PBEsol on r2SCAN+rVV10 geometries run on slab model of the tetragonal HfO2 (112) surface (P42/nmc, free-standing, 8 cation layers), planes indexed using lattice constants 3.6, 3.6, 5.2 Å, after adsorption of 3 NH3 on each face of the 36 Å² cell (remark: not checked against measurements; the film left that phase as it relaxed, and what it became depends on the search) finished: surface excess energy per unit area relative to the parent crystal and gaseous NH3 at 0 K, averaged over both sides = -0.045 J m⁻², formation energy relative to monoclinic P21/c bulk and gas-phase NH3 at 0 K = 122.0 meV per cation, reaction energy per NH3 taken up by the bare film (negative if exothermic) = -1.323 eV
r2SCAN+rVV10 run on slab model of the orthorhombic Pca21 Hf0.5Zr0.5O2 (111) surface (free-standing, 5 cation layers), c as the polar axis, Hf and Zr alternating plane by plane, 1 O removed from each face of the 45 Å² slab cell with 2 F added for each one (remark: not checked against measurements; includes the effect of the field from its faces' net charge) finished: surface excess energy per unit area, averaged over the top and bottom surfaces and referenced to the crystal and free HF and H2O at 0 K = 0.785 J m⁻², E_rel w.r.t. bulk monoclinic P21/c, HF(g) and H2O(g) at 0 K = 261.2 meV per cation, energy of the exchange reaction between the bare film and HF, evolving H2O, per O replaced by 2 F (negative if exothermic) = -2.485 eV
HSE06 on r2SCAN+rVV10 geometries run on slab model of the orthorhombic Pca21 ZrO2 (101) surface (free-standing, 8 cation layers), polar axis c, with 1 × (3 O replaced by 2 N) on each face per 37 Å² cell, faces named by its polarization as cut (remark: not checked against measurements; the film left that phase as it relaxed, and what it became depends on the search) finished: surface excess energy per unit area, averaged over the top and bottom surfaces and referenced to the crystal and free NH3 and H2O at 0 K = 3.364 J m⁻², E_rel w.r.t. bulk monoclinic P21/c, NH3(g) and H2O(g) at 0 K = 1035.9 meV per cation, energy of the substituted film plus released H2O minus that of the bare film plus consumed NH3, per 3 O replaced by 2 N = 3.671 eV, vacuum level difference between the polar faces (positive minus negative) = -0.05 eV